According to r²SCAN, Y2Sc3S6 (C2/m) has a Drude plasma frequency of 4.17 eV, an rms Fermi velocity ⟨v_F²⟩^(1/2) of 5.68 ×10⁵ m/s, an interconnect figure of merit ρλ of 16.7 ×10⁻¹⁶ Ω m², a smallest principal plasma frequency of 3.80 eV, a maximum plasma frequency of 4.52 eV and a ρλ product along the best axis of 14.3 ×10⁻¹⁶ Ω m².

According to r²SCAN, Y3MgSc3S8 (R-3m) has a Drude plasma frequency of 4.13 eV, an rms Fermi velocity ⟨v_F²⟩^(1/2) of 7.06 ×10⁵ m/s, an interconnect figure of merit ρλ of 21.7 ×10⁻¹⁶ Ω m², a smallest principal plasma frequency of 4.03 eV, a maximum plasma frequency of 4.17 eV and a ρλ product along the best axis of 21.3 ×10⁻¹⁶ Ω m².

According to r2SCAN+rVV10, SrZrSb (P4/nmm) has a Drude plasma frequency of 2.11 eV, an rms Fermi velocity ⟨v_F²⟩^(1/2) of 3.82 ×10⁵ m/s, an interconnect figure of merit ρλ of 45.6 ×10⁻¹⁶ Ω m², a smallest principal plasma frequency of 0.55 eV, a maximum plasma frequency of 2.56 eV and a ρλ product along the best axis of 31.2 ×10⁻¹⁶ Ω m².

According to r²SCAN, Sc3Pt2Zn3 (P-62m) has a Drude plasma frequency of 3.68 eV, an rms Fermi velocity ⟨v_F²⟩^(1/2) of 3.94 ×10⁵ m/s, an interconnect figure of merit ρλ of 16.1 ×10⁻¹⁶ Ω m², a smallest principal plasma frequency of 3.09 eV, a maximum plasma frequency of 4.63 eV and a ρλ product along the best axis of 11.4 ×10⁻¹⁶ Ω m².

According to r²SCAN, NiRuGe4 (I4/mcm) has a Drude plasma frequency of 4.40 eV, an rms Fermi velocity ⟨v_F²⟩^(1/2) of 5.50 ×10⁵ m/s, an interconnect figure of merit ρλ of 15.3 ×10⁻¹⁶ Ω m², a smallest principal plasma frequency of 3.73 eV, a maximum plasma frequency of 4.70 eV and a ρλ product along the best axis of 13.7 ×10⁻¹⁶ Ω m².

According to r²SCAN, Ta4Ir5Zn (P4/mmm) has a Drude plasma frequency of 6.48 eV, an rms Fermi velocity ⟨v_F²⟩^(1/2) of 5.81 ×10⁵ m/s, an interconnect figure of merit ρλ of 7.52 ×10⁻¹⁶ Ω m², a smallest principal plasma frequency of 5.35 eV, a maximum plasma frequency of 6.98 eV and a ρλ product along the best axis of 6.30 ×10⁻¹⁶ Ω m².

According to r²SCAN, Co2RuZnN (P4/mmm) has a Drude plasma frequency of 2.66 eV, an rms Fermi velocity ⟨v_F²⟩^(1/2) of 2.53 ×10⁵ m/s, an interconnect figure of merit ρλ of 19.2 ×10⁻¹⁶ Ω m², a smallest principal plasma frequency of 2.56 eV, a maximum plasma frequency of 2.85 eV and a ρλ product along the best axis of 16.6 ×10⁻¹⁶ Ω m².

According to r²SCAN, La2AuP2O (C2/m) has a Drude plasma frequency of 0.45 eV, an rms Fermi velocity ⟨v_F²⟩^(1/2) of 2.48 ×10⁵ m/s, an interconnect figure of merit ρλ of 654 ×10⁻¹⁶ Ω m², a smallest principal plasma frequency of 0.20 eV, a maximum plasma frequency of 0.56 eV and a ρλ product along the best axis of 438 ×10⁻¹⁶ Ω m².

According to r²SCAN, Nd2Re3Si5 (P4/mnc) has a Drude plasma frequency of 1.74 eV, an rms Fermi velocity ⟨v_F²⟩^(1/2) of 2.43 ×10⁵ m/s, an interconnect figure of merit ρλ of 41.4 ×10⁻¹⁶ Ω m², a smallest principal plasma frequency of 1.11 eV, a maximum plasma frequency of 2.58 eV and a ρλ product along the best axis of 19.5 ×10⁻¹⁶ Ω m².

At the r²SCAN level, CaRu2C2 (I4/mmm) shows a Drude plasma frequency of 3.44 eV, an rms Fermi velocity ⟨v_F²⟩^(1/2) of 4.29 ×10⁵ m/s, an interconnect figure of merit ρλ of 19.0 ×10⁻¹⁶ Ω m², a smallest principal plasma frequency of 2.15 eV, a maximum plasma frequency of 3.92 eV and a ρλ product along the best axis of 15.0 ×10⁻¹⁶ Ω m².

At the r²SCAN level, Sr2Pd4AgSb3 (P-4m2) shows a Drude plasma frequency of 4.23 eV, an rms Fermi velocity ⟨v_F²⟩^(1/2) of 5.95 ×10⁵ m/s, an interconnect figure of merit ρλ of 17.1 ×10⁻¹⁶ Ω m², a smallest principal plasma frequency of 3.48 eV, a maximum plasma frequency of 4.56 eV and a ρλ product along the best axis of 14.5 ×10⁻¹⁶ Ω m².

According to r²SCAN, HfNbGa2 (Amm2) has a Drude plasma frequency of 4.14 eV, an rms Fermi velocity ⟨v_F²⟩^(1/2) of 4.82 ×10⁵ m/s, an interconnect figure of merit ρλ of 14.3 ×10⁻¹⁶ Ω m², a smallest principal plasma frequency of 3.81 eV, a maximum plasma frequency of 4.62 eV and a ρλ product along the best axis of 11.8 ×10⁻¹⁶ Ω m².